DFT results

Formula; Symmetry; Case; Theory; Remark; Result; experiment
orthorhombic CoCs₂Pd₂S₄; Fmmm; -; MACE-MPA-0 (machine-learned potential); -; formation energy -0.72 eV per atom; -
Zr4PtZn; Cmmm; -; r2SCAN; -; lowest optical phonon at the zone centre (negative if imaginary) 33.87 cm⁻¹; -
tetragonal BNiRh₂Y; P4/mmm; -; HSE06; -; volume 13.7 Å³ per atom; -
Hf3Ti3MoW2Cu3; Imm2; -; r2SCAN; -; calculated band gap 0.00 eV; -
C40 Si₂V; -; -; PBEsol; -; "resistivity from phonons at 300 K (in the basal plane) 61.86 μΩ cm; resistivity from phonons at 300 K (along c) 32.61 μΩ cm; electron-phonon coupling constant λ 0.369; electrons' mean free path at 300 K 4.235 nm"; resistivity 59.6 μΩ cm (CrSi2 type, single crystal, in the basal plane, 298 K), resistivity 34.13 μΩ cm (single crystal, along c, 293 K)
trigonal Al₃As₂Sb; P3m1; +2% (0001) biaxial strain; PBEsol; without LO-TO splitting; highest zone-center phonon 359 cm⁻¹; -
tetragonal NiSc₂Tl; P4/mmm; -; r2SCAN; -; volume 19.2 Å³ per atom; -
LiBeAs; P63mc; -; PBEsol; -; formation energy -0.48 eV per atom; -
rhombohedral Pt₂SiSnTi₂; R3m; -; HSE06; -; calculated smallest direct gap 1.729 eV; -
orthorhombic AlO₄W; Cmmm; +2.4% (010) biaxial strain; PBEsol; -; lowest optical phonon at the zone centre (negative if imaginary) 131.4 cm⁻¹; -
trigonal Bi₂ErLi₃; P3̄m1; -; LDA; -; magnetic moment 0.43 μB per atom; -
rhombohedral AlCV₂; R3̄m; constrained to the V₂CSn lattice; r2SCAN+SOC; -; "density of states within about 0.2 eV of the Fermi level 0.873 states/eV per atom; mean Fermi velocity 2.697 10⁵ m/s"; -